{"compound": "Al₂Zn₄Ag", "space_group": "R3̄m, #166", "method": "DFT (r2SCAN)", "E_f [eV atom⁻¹]": 0.10}